DFT results

Compound; Symmetry; System; Theory; Lattice constant a [Å]; Length of lattice vector c [Å]; Density ρ [g/cm^3]; Average nearest-neighbor distance [Å]
BiGaO3; P63/mmc; at 3 GPa; GGA-PBEsol; 3.560; 12.03; 8.219; 2.006
ordered InSe₀.₅S₀.₅; P6̄m2, no. 187; 33% unlike-species pairs, P6̄m2 ordering; PBE+D3(BJ); 3.960; 16.36; 5.094; 2.598